crystal & space group & functional & result \\
\hline
CuMg2O2Cl2 & I4/mmm & r²SCAN+rVV10 & largest atomic magnetic moment 0.50 μB; magnetic polarization J 0.00 T; energetic preference for ferromagnetism over the lowest-lying alternative ordering -89 meV per magnetic atom \\
RbFe2S3 & Cmcm & r²SCAN+rVV10 & largest atomic magnetic moment 3.06 μB; magnetic polarization J 0.00 T; energetic preference for ferromagnetism over the lowest-lying alternative ordering -528 meV per magnetic atom \\
TmPt4Tl & F-43m & DFT-r2SCAN & ρ 17.49 g/cm³; formation energy ΔEcp relative to the most competing phases 69 meV per atom; Fermi-level density of states 0.52 per eV per atom \\
Cs2HBr & Pmma & DFT-HSE06 & theoretical smallest direct gap 4.22 eV \\
YCu4Hg & F-43m & DFT-r2SCAN & ρ 9.88 g/cm³; formation energy ΔEcp relative to the most competing phases -25 meV per atom; cohesive energy per atom 3.61 eV atom⁻¹; Fermi-level density of states 0.44 per eV per atom \\
Bi2AlI5 & P2_1/m & r²SCAN+rVV10 & ρ 5.38 g/cm³; formation energy ΔEcp relative to the most competing phases 37 meV per atom; cohesive energy per atom 2.51 eV atom⁻¹ \\
LiVO3 & Cmce & r²SCAN+rVV10 & K0 57 GPa \\
Re2RuAl2 & I4/mmm & DFT-r2SCAN & formation energy -0.5 eV atom⁻¹ \\
NaLu5C2O4 & C2/m & DFT-r2SCAN & volume 14 Å³/atom \\
LuZnGaO4 & R3m & DFT-r2SCAN & formation energy -2.6 eV atom⁻¹ \\
KAg4Cl5 & I-4 & DFT-r2SCAN & formation energy -0.9 eV atom⁻¹ \\
KSbSe2 & Pm & DFT-HSE06 & theoretical band-gap energy 0.7 eV \\